Calculated properties

| compound | case | functional | remark | result |
|---|---|---|---|---|
| SiO₂/4H-SiC (polar faces) | Si atom (bonded to 3 O at 1.58 to 1.59 Å and 1 F at 1.69 Å; bonded to the added F; 2.6 Å into the amorphous SiO2 from the interface at the Si face (0001) of 4H-SiC) at an O vacancy with added F (charge +1; 0.9 Å into the amorphous SiO2 from the interface at the Si face (0001) of 4H-SiC) in a stack | PBEsol ΔSCF on HSE06 geometries | atoms' shifts narrowly missed their lab check; one small model of the interface; the frozen core made Si's shifts 12% too large in test molecules | XPS binding-energy shift of Si 2p from the same atom's defect-free value 1.69 eV; contribution of initial-state effects to the silicon 2p XPS shift compared with the same atom without the defect 1.64 eV; final-state (screening) contribution to the Si 2p binding energy shift relative to the same atom in the defect-free structure 0.05 eV |
| amorphous Ga-Zn-O with Ga:Zn = 5:1 | O atom (bonded to 2 Ga and 1 Zn; 2.29 Å from the defect) at interstitial H (charge -1; as a hydroxyl; nearest metals Ga at 2.2 Å, Zn at 2.5 Å, Ga at 2.5 Å, Ga at 2.7 Å and Ga at 3.1 Å) | DFT (r2SCAN) | not checked against measurements; a learned potential made the glass; metals trap two of the electrons; includes a lasting rearrangement of the glass; without the cell's charged background, about 0.2 eV higher per unit of positive charge; with the core hole its sign may differ | initial-state O 1s core-level shift (CLS) from the mean O binding energy in the defect-free film -0.08 eV; initial-state O 1s core-level binding energy shift relative to the same atom in the defect-free structure -0.30 eV |